thermally activated (plasma-free) ALD of CoSi on CoSi(100) exposing both Co and Si, half-cycles in the order CoCl2, Si2H6, doses: 10 Pa for 2 s then 100 Pa for 10 s, with 5 s purges / a mean-field microkinetic model on r2SCAN+rVV10//rev-vdW-DF2 (worse than guessing on published processes) (remark: this model missed its lab check; growth from the precursor alone may be false; some by-products' volatility is assumed; the slab's lower magnetic state isn't used; no growth of CoSi; that may be false, as this functional puts deposition too far uphill) / net Co deposition per ALD cycle at 100 °C 0.00 atoms/nm² / net Si deposition per ALD cycle at 100 °C 0.00 atoms/nm²